Fd-3m TiW(110) [bcc (110)] on Fm-3m Cu(100), fit 4 was studied in r²SCAN+rVV10, where its work of separation equals 4.21 J/m², its shortest distance across equals 2.52 Å and its contact potential equals -0.0447 eV.
Within r²SCAN+rVV10 with HSE06 band edges, a film of magnesium germanium nitride (010) [Pna21] on gallium nitride (11-20) [P63mc] is found to have a valence offset (film less substrate) of -0.644 eV and a conduction offset (film less substrate) of 0.322 eV.
Within r²SCAN+rVV10, tungsten disilicide (110) [I4/mmm]/Bi2GeO5(100) [Cmc21] is found to have a shortest distance across of 1.75 Å and an interface dipole of 0.312 eV.
Within r²SCAN+rVV10, Ag3Sn(100) [Pmmn]/boron arsenide (111)B [F-43m] is found to have a shortest distance across of 2.56 Å.
TiNbC2 (R-3m, #166) was studied in DFT-r2SCAN (remark: the crystal is unstable), where its energy given off on taking up solid Ni equals 0.08 eV per Ni atom.
lanthanum yttrium oxide (001) [Pnma]/aluminum antimonide (110) [F-43m] was studied in r²SCAN+rVV10, where its work of separation equals 1.82 J/m², its shortest distance across equals 1.79 Å and its interface dipole equals -2.24 eV.
Within r²SCAN+rVV10, lanthanum tristannide (100) [Pm-3m]/Nb2B3(010) [Cmcm], lattice match 2 is found to have a work of separation of 2.98 J/m², a shortest distance across of 2.77 Å and a contact potential of 0.265 eV.
Within r²SCAN+rVV10, terbium(10-11) [P63/mmc]/germanium monosulfide (100) [Pnma] is found to have a shortest distance across of 2.74 Å and an interface dipole of -0.813 eV.
a film of AlInP2(100) [P-4m2] [zincblende (110)] on cadmium sulfide (11-20) [P63mc] was studied in r²SCAN+rVV10 with HSE06 band edges, where its valence offset (film less substrate) equals 0.844 eV and its conduction offset (film less substrate) equals 0.839 eV.
P63/mmc Tm(10-10) on I4/mmm Sr3Ti2O7(001) was studied in r²SCAN+rVV10, where its shortest distance across equals 2.09 Å and its interface dipole equals 2.25 eV.
Ca5As4P4 (C2/m, #12) was studied in HSE06 with spin-orbit coupling where it matters, at 300 K, where its density-of-states mass of the holes in HSE06 equals 1.32 mₑ.
xenon(100) [Fm-3m]/barium stannate (100) [Pm-3m] was studied in r²SCAN+rVV10, where its work of separation equals 0.238 J/m², its shortest distance across equals 3.80 Å and its interface dipole equals 0.115 eV.
a film of amorphous Zr0.9Sc0.1O1.95 on gallium nitride was studied in r²SCAN with hybrid band edges (remark: a learned potential made the glass), where its hole barrier equals 1.15 eV.
beryllium oxide (10-10) [P63mc]/SrZn2As2(10-11) [P-3m1] was studied in r²SCAN+rVV10, where its work of separation equals 0.597 J/m², its shortest distance across equals 2.18 Å and its interface dipole equals -0.235 eV.
YZn(110) [Pm-3m]/calcium(111) [Fm-3m], lattice match 2 was studied in r²SCAN+rVV10, where its work of separation equals 1.54 J/m², its shortest distance across equals 3.14 Å and its contact potential equals 0.547 eV.
Within DFT-r2SCAN, Cu2InGaTe4 (I-4, #82) is found to have a strain at the best match to Ge(001) that keeps its symmetry of 7.5 %, a smallest cell that fits Ge(001) within 2% of 145 Å², a strain at the best simple match to Ge(001) that keeps its symmetry of 7.45 % and a strain at the best simple match to Ge(001) of 7.5 %.
a film of zirconium germanate (112) [I41/a] on indium monoselenide (0001) [P63/mmc], lattice match 2 was studied in r²SCAN+rVV10 with HSE06 band edges, where its valence offset (film less substrate) equals -3.05 eV and its conduction offset (film less substrate) equals 1.65 eV.
In0.25Ga0.75As/Ge0.90625Sn0.09375 on Ge(110) was studied in HSE06+SOC, where its hole barrier from the first layer into the second equals -0.638 eV, its calculated first layer's gap equals 0.977 eV and its calculated second layer's gap equals 0.364 eV.
P42/mnm IrO2(101) on P-4m2 AlInAs2(100) [zincblende (110)] was studied in r²SCAN+rVV10, where its shortest distance across equals 1.77 Å and its interface dipole equals 0.434 eV.
a ScPt(110) [Pm-3m] contact to Ca3Ti2O7(100) [Cmc21] was studied in r²SCAN+rVV10 with HSE06 band edges (remark: this method failed a lab check: a barrier's change between two metals on one substrate), where its electron barrier equals 0.250 eV and its hole barrier equals 3.78 eV.
Within r²SCAN+rVV10, cesium dichloroiodide (01-12) [R-3m]/cuprous oxide (111) [Pn-3m] is found to have a work of separation of 0.618 J/m², a shortest distance across of 2.14 Å and an interface dipole of -0.208 eV.
Within r²SCAN+rVV10, AgScSe2(10-12) [P-3m1]/Cu2SiS3(010) [Cc] is found to have a work of separation of 0.475 J/m², a shortest distance across of 2.33 Å and an interface dipole of -0.146 eV.
Within r²SCAN+rVV10, aluminum(100) [Fm-3m]/InGaSb2(001) [P-4m2] [zincblende (100)] (remark: this method failed a lab check: work of separation) is found to have a work of separation of 0.909 J/m².
Within r²SCAN+rVV10, bismuth metasilicate (110) [Cmc21]/copper indium sulfide (110) [I-42d] is found to have a work of separation of 1.05 J/m², a shortest distance across of 2.10 Å and an interface dipole of -1.74 eV.
Within r²SCAN+rVV10 with HSE06 band edges, an Ag3Sn(100) [Pmmn] contact to ScAl3C3(0001) [P63/mmc] (remark: this method failed a lab check: a barrier's change between two metals on one substrate) is found to have an electron barrier of 0.737 eV and a hole barrier of -0.00695 eV.
P-1 Mg2V2O7(001) on Fm-3m CsH(111) was studied in r²SCAN+rVV10 with HSE06 band edges, where its valence offset (film less substrate) equals -3.40 eV and its conduction offset (film less substrate) equals -2.40 eV.
Within r²SCAN+rVV10 with HSE06 band edges, P21/m ZrTe3(001) on R-3m RbPrSe2(10-14) (remark: this method failed a lab check: a barrier's change between two metals on one substrate; 4f levels left out) is found to have an electron barrier of 2.25 eV and a hole barrier of 0.269 eV.
palladium diantimonide (110) [Pa-3]/tetraindium tritelluride (010) [Pnnm] was studied in r²SCAN+rVV10, where its shortest distance across equals 2.66 Å and its interface dipole equals -0.0152 eV.
Within r²SCAN+rVV10, Pnma Ni2Si(101) on Pm-3m RuAl(111) is found to have a work of separation of 4.92 J/m², a shortest distance across of 2.33 Å and a contact potential of 0.368 eV.
Within r²SCAN+rVV10 with HSE06 band edges, a film of calcium hydride (011) [Pnma] on copper gallium sulfide (101) [I-42d] is found to have a valence offset (film less substrate) of -1.10 eV and a conduction offset (film less substrate) of 0.843 eV.
Within r²SCAN+rVV10, R3m InSe(0001) on P21/c LaVO4(010) is found to have a work of separation of 0.277 J/m², a shortest distance across of 2.92 Å and an interface dipole of -0.0839 eV.
Within DFT-r2SCAN, double perovskite Sr2LuBiO6 is found to have a volume of 14.5 Å³/atom.